Computed values

- K2OsI2Cl4 (C2/m): r2SCAN+rVV10 electron effective mass at 20° from the normal to the ab plane 0.81 mₑ, electron effective mass along b 3.2 mₑ
- C8H4F3N (P21/c): r2SCAN+rVV10 me* at 20° from c 17 mₑ, electron effective mass at 20° from the normal to the bc plane 22 mₑ, electron effective mass along b 24 mₑ
- Au2ZnI4 (I-42m): r2SCAN+rVV10 in-plane electron effective mass m*ab 0.19 mₑ, c-axis electron effective mass 0.24 mₑ
- AgLa2KS4 (Cmcm): r2SCAN+rVV10 electron effective mass along the a axis 0.48 mₑ, electron effective mass along b 1.1 mₑ, c-axis electron effective mass 6.5 mₑ
- SO3 (P21/c): r2SCAN+rVV10 electron effective mass along b 0.73 mₑ, electron effective mass perpendicular to the bc plane 0.76 mₑ, c-axis electron effective mass 0.99 mₑ
- SnCr2Na2S6 (C2/m): DFT-r2SCAN effective electron mass at 3° to the a direction 1.1 mₑ, electron effective mass along b 1.7 mₑ, electron effective mass at 3° from the normal to the ab plane 9.1 mₑ
- Ba5Dy8Zn4O21 (I4/m): DFT-r2SCAN in-plane electron effective mass m*ab 5.8 mₑ, c-axis electron effective mass 1.0 mₑ
- C18H20Li2O12 (P-1): r2SCAN+rVV10 electron effective mass at 14° from [01−1] 35 mₑ
- NaLiSnO3 (C2/m): DFT-r2SCAN electron effective mass at 3° from the normal to the ab plane 0.45 mₑ, effective mass of electrons in the plane perpendicular to that direction 0.37 mₑ
- CeSeBr (P21/c): r2SCAN+rVV10 me* at 13° from c 22 mₑ, electron effective mass at 13° from the normal to the bc plane 46 mₑ
- PuNaO2 (C2/c): DFT-r2SCAN electron effective mass at 6° from the normal to the ab plane 3.4 mₑ, electron effective mass along b 12 mₑ, effective electron mass at 6° to the a direction 15 mₑ
- Se2F (P1): r2SCAN+rVV10 electron effective mass at 7° from [011] 0.25 mₑ, electron effective mass at 13° from the normal to the bc plane 1.4 mₑ, electron effective mass at 12° from [11−1] 5.7 mₑ